DFT results

Q: What does r2SCAN+rVV10 give for the (112) surface of Zn2SeS (P-4m2)?
A: The ionization energy is 6.10 eV.

Q: What does DFT-r2SCAN give for o-zirconium(IV) nitride (100)?
A: The ionization energy is 4.71 eV.